Simulation summary

| formula | space group | functional | formation energy [eV per atom] |
|---|---|---|---|
| Li3Co2P3O11 | No. 1 | r2SCAN+U | -2.3 |